cyclo[CH(SiH2)CHCHCHCH]* → cyclo[CH(SiH)CHCHCHCH]* + H* over Si-terminated HfSi(210) in the b < c < a axis setting / harmonic transition-state theory on r2SCAN+rVV10//rev-vdW-DF2 (remark: the same calculation in rev-vdW-DF2 missed its lab check on barriers) / log10(kf/s⁻¹) at 200 °C 10.3 / log10(kf/s⁻¹) at 300 °C 11.0 / log10(kf/s⁻¹) at 400 °C 11.4 / 300 °C reverse rate constant per site at unit coverages, log10(k/s⁻¹) 9.6